{"formula": "TaW₃S₅Te₃", "sg": "#156", "case": "(0001) biaxial strain, ε = -1.5%", "xc": "HSE06+D3(BJ)", "density of states within about 0.4 eV of the Fermi level [states/eV per atom]": 0.162}
{"formula": "Pt₁₀NiPd", "sg": "#8", "xc": "EAM (force field)", "volume [Å³ per atom]": 14.8}